compound  symmetry  system  method  remark  result
huntite-type NdGa3(BO3)4  -  oxygen interstitial  r2SCAN with HSE06 band edges  further charges may be stable  ZPL of the conduction-band-to-defect transition (initial charge state -1) 3.41 eV; relaxation energy E_rel (electron capture, initial charge -1) 1.31 eV; peak photon energy emitted if electron capture by the -1 charge state is radiative 2.10 eV; emission FWHM at 300 K for electron capture in charge state -1 0.93 eV
Ba2CaC6O6N6  R-3, no. 148  manganese dopant on a calcium site  r2SCAN with HSE06 band edges  further charges may be stable  ZPL of the conduction-band-to-defect transition (initial charge state +1) 4.26 eV; relaxation energy E_rel (electron capture, initial charge +1) 1.23 eV; avg. phonon energy (e⁻ capture at q = +1) 87 meV; Huang–Rhys factor (lower bound) for electron capture in the +1 charge state 14.2; classical barrier height Eb for radiationless electron capture at defect charge +1 1.86 eV; peak photon energy emitted if electron capture by the +1 charge state is radiative 3.03 eV